Calculated properties

With Meep, on r²SCAN, we obtain for LaMn2Si2 (I4/mmm, tetragonal) a contrast of the mask's dense lines of 94.0 % and a mask's difference in best focus between two pitches of 7.6 nm.
Calculations on the Zr6ON2 (102) surface (Pnnm, orthorhombic) with DFT-r2SCAN yield a surface energy of 2.02 J/m².
With Boltzmann equation in r²SCAN, we obtain for corundum-type Rh2O3 (temperature: 300, grain: 20) a mean lattice thermal conductivity at 300 K by the Boltzmann equation in r2SCAN of 66.11 W/(m K), a lattice thermal conductivity in its worst direction at 300 K by the Boltzmann equation in r2SCAN of 65.62 W/(m K), a ratio of the best direction's lattice thermal conductivity to the worst's at 300 K by the Boltzmann equation in r2SCAN of 1.02, a mean width of the phonons, as a share of their frequency, at 300 K by the Boltzmann equation in r2SCAN of 0.40 %, a share of the lattice thermal conductivity that is tunnelling between modes at 300 K by the Boltzmann equation in r2SCAN of 0.00 % and a mean lattice thermal conductivity in r2SCAN at 300 K in grains of 20 nm of 10.92 W/(m K).
Calculations on LaCO (C2/m, monoclinic) with r²SCAN+rVV10 yield a bulk modulus of 97 GPa.
With DFT-HSE06, we obtain for Ga2SiTe (I-42d, tetragonal) a static permittivity of 14.1.
With DFT-r2SCAN, we obtain for wurtz-stannite Li2CdSnS4 an electron-phonon coupling λ with 0.05 holes per atom in r2SCAN of 0.319, a logarithmic mean energy of the phonons that couple with 0.05 holes per atom in r2SCAN of 9.5 meV, a superconducting temperature by anisotropic theory with 0.05 holes per atom in r2SCAN of 0.0 K and a superconducting temperature with 0.05 holes per atom in r2SCAN of 0.0 K.
With r²SCAN+rVV10 with independent particles and HSE06's gap, we obtain for β-AgVO3 (Cm) a Abbe number of 8.4, a spread of the onset of absorption between polarisations of 0.18 eV, an electronic permittivity by independent particles of 6.25, a limiting solar efficiency of a film 500 nm thick of 5.7 % and an absorption coefficient at 589 nm of 0.00 per μm.
Calculations on Sr2Ge3O8 (C2/m, monoclinic) with r²SCAN+rVV10 yield an energy of formation of -2.38 eV per atom.
Calculations on CaCu4In (F-43m, cubic) with r²SCAN, with independent particles yield a film's extinction coefficient k at 193 nm of 1.91, a film's refractive index n at 193 nm of 1.09 and a thickness for an optical density of 3 at 193 nm of 59 nm.
Calculations on CuAl3As2Se2 (P-4m2) with DFT-HSE06 yield a calculated band gap of 2.03 eV.
Calculations on LiHg3 (P63/mmc) with DFT-r2SCAN yield a volume of 21.5 Å³ per atom.
Calculations on Cu2CdSiS4 (I-42m, tetragonal) with DFT-HSE06 yield an energy of formation of -0.66 eV per atom.
Calculations on SrNdGaO4 (I4mm, tetragonal) with DFT-r2SCAN yield a volume of 13.0 Å³ per atom.
With r²SCAN+U, we obtain for CaNi(CO3)2 (R-3) a lowest optical vibration at Γ of 152 cm⁻¹.
Calculations on CoB (Pnma) with DFT-r2SCAN yield a shear modulus of 165 GPa and a Young's modulus of 424 GPa.
With DFT-HSE06, we obtain for Te3Se (C2/m, monoclinic) a net moment of 0.00 μB per atom.